1. Al₃GaN₃P(112̄0) surface (P3m1, No. 156), 8.2 Å film: PBE specific surface energy 0.79 J m⁻²